Ta4Nb2C5 (C2/m)
functional: r2SCAN
interband ε_2 at 0.5 eV: 77
interband ε_2 at 0.75 eV: 49
interband ε_2 at 1 eV: 38
interband ε_2 at 1.25 eV: 38
interband ε_2 at 1.5 eV: 35
interband ε_2 at 2 eV: 26